Computed values

K2NaAlH5 (#8)
functional: DFT (r2SCAN)
formation energy: -0.29 eV atom⁻¹